DFT results

Within HSE06+D3(BJ), InAl2Se3 [C2/m] (cell parameters taken from InAl2Te3) is found to have a theoretical band gap E_g of 1.8 eV. CuHg2GaSe3S [Cm] was studied in r2SCAN, where its D_calc equals 6.788 g/cm^3, its avg. NN distance r_NN equals 2.420 Å, its a equals 8.110 Å, its unit cell dimension b equals 8.170 Å, its cell length c equals 7.175 Å and its conventional unit cell angle β equals 124.2 degrees.